## tetragonal Ta2FeO6 (P42/mnm)
r²SCAN results
largest atomic moment: 3.46 μB
magnetisation: 0.00 T
lead of parallel spins over the best other order: -3 meV per magnetic atom
experimental value: ordered moment 4.08 μB (for Fe)

## ZnAuB4C16N16 (C2/m)
r2SCAN+rVV10 results
largest atomic moment: 0.57 μB
magnetisation: 0.00 T
lead of parallel spins over the best other order: -2 meV per magnetic atom

## rhombohedral Mn3TeO6 (R-3)
r2SCANh results
largest atomic moment: 4.18 μB
magnetisation: 0.00 T
lead of parallel spins over the best other order: -18 meV per magnetic atom

## orthorhombic FeVAs2 (Pmc21)
r²SCAN results
largest atomic moment: 2.59 μB
magnetisation: 0.00 T
size of the spin polarisation at Fermi level: 0.00 %
lead of parallel spins over the best other order: -38 meV per magnetic atom

## monoclinic Mn2P5O16 (P2/c)
r²SCAN results
remark: the magnetic order is undecided
largest atomic moment: 2.90 μB
magnetisation: 0.00 T
lead of parallel spins over the best other order: 0.0 meV per magnetic atom

## orthorhombic Sn3CrAg8Te4S8 (Fmm2)
r2SCAN+rVV10 results
largest atomic moment: 2.16 μB
magnetisation: 0.00 T
lead of parallel spins over the best other order: -7 meV per magnetic atom

## NdCo2Ga3 (Cmcm)
r²SCAN results
remark: 4f moments left out
largest atomic moment: 1.42 μB
magnetisation: 0.00 T
size of the spin polarisation at Fermi level: 0.00 %
lead of parallel spins over the best other order: -27 meV per magnetic atom

## monoclinic ReCo2Te4 (C2/m)
r2SCAN+rVV10 results
largest atomic moment: 1.28 μB
magnetisation: 0.00 T
size of the spin polarisation at Fermi level: 0.00 %
lead of parallel spins over the best other order: -21 meV per magnetic atom

## orthorhombic Sc4Si2N (Immm)
r²SCAN results
largest atomic moment: 0.11 μB
magnetisation: 0.09 T
size of the spin polarisation at Fermi level: 5 %
lead of parallel spins over the best other order: 6 meV per magnetic atom

## triclinic V2Cu5O10 (P-1)
r2SCAN+U+rVV10 results
remark: the magnetic order is undecided
largest atomic moment: 0.70 μB
magnetisation: 0.00 T
lead of parallel spins over the best other order: -20 meV per magnetic atom

## tetragonal VMg4O5 (I4/m)
r2SCAN+U+rVV10 results
largest atomic moment: 2.19 μB
magnetisation: 0.00 T
lead of parallel spins over the best other order: -42 meV per magnetic atom

## triclinic MgMn2P2O8 (P-1)
r2SCAN+U results
largest atomic moment: 4.21 μB
magnetisation: 0.00 T
lead of parallel spins over the best other order: -4 meV per magnetic atom